Simulation summary

formula	space group	functional	remark	result
Cu4Si	Imma	r2SCAN	-	spectral extent of optical hyperbolicity 0.00 eV; absorptive part ε_2 of the interband dielectric function averaged from 800 to 2500 nm 26
MnPdAuZn	I-4m2	r2SCAN	-	magnetisation μ_0M 0.84 T; spin polarisation at the Fermi level -24 %
Mg9Fe3Al8Si12O48	P1	r2SCAN+U	-	volume per atom 9 A^3/atom
Ni3Ti(PO4)4	Pm	r2SCAN+U	-	calculated energy gap for the semiconducting spin direction 2.99 eV
NaCaHgSb	F-43m	r2SCAN+rVV10	-	effective mass of electrons 0.22 m_0
Ce2Ti2SiO9	C2/m	r2SCAN+U	-	Si 3p PDOS per atom integrated over occupied states 0.8; band center ε_3p − E_VBM of occupied Si states -6.63 eV; O 2p PDOS per atom integrated over occupied states 4.9; band center ε_2p − E_VBM of occupied O states -4.74 eV
Sr5Si2N6	C2/m	r2SCAN	-	Bader partial charge averaged over Sr sites 1.46 e; Bader partial charge averaged over Si sites 3.05 e; Bader partial charge averaged over N sites -2.24 e
SrPtZn4	P-6m2	r2SCAN	metallic, and in good metals electrons carry most of the heat	B/G ratio 2.92; longitudinal speed of sound 3.79 km/s; S-wave velocity V_S 1.84 km/s; mean sound velocity v_m 2.06 km/s; Debye temperature θ_D 233 K; minimum lattice thermal conductivity κ_min 0.60 W/mK
ScZn2In	Cmcm	r2SCAN	-	mean atoms-in-molecules (AIM) basin volume for Sc 12.0 Å³; mean atoms-in-molecules (AIM) basin volume for Zn 18.3 Å³; mean atoms-in-molecules (AIM) basin volume for In 24.1 Å³
Fe2CoAl	Pmmm	r2SCAN	-	Bader partial charge averaged over Fe sites -0.28 e; Bader partial charge averaged over Co sites -1.10 e; Bader partial charge averaged over Al sites 1.67 e
rubidium hexafluoroplatinate(IV) (Rb2PtF6)	P-3m1	r2SCAN	-	first-order pressure coefficient of the electronic gap 3.0 meV/GPa; calculated derivative of the band gap with respect to ln V -0.09 eV; calculated V(∂E_g^dir/∂V) -0.10 eV; bulk modulus (K) 29.1 GPa
Mg2Zn2In	P4/mbm	r2SCAN	-	volume per atom 20 A^3/atom
LiTl2AgSe4	I-4	HSE06	-	calculated smallest valence-to-conduction band separation at the same k-point 0.86 eV; calculated electronic band gap E_g with SOC included 0.75 eV; calculated spin-orbit-corrected direct band-gap energy 0.75 eV
CrNi2Ir	I-4m2	r2SCAN	-	plasma frequency 4.15 eV; root mean square (RMS) electron velocity on the Fermi surface 3.24 ×10⁵ m/s; bulk resistivity × electron mean free path 9.72 ×10⁻¹⁶ Ω m²; minimum plasma frequency 2.39 eV; highest plasma frequency ω_p in any direction 4.80 eV; ρλ product along the best axis 7.44 ×10⁻¹⁶ Ω m²
Ti2WRh9	R3m	r2SCAN	-	enthalpy of formation -0.5 eV/atom
Y2AlSi2	P4/mbm	r2SCAN	-	Bader partial charge averaged over Y sites 1.51 e; Bader partial charge averaged over Al sites 0.60 e; Bader partial charge averaged over Si sites -1.81 e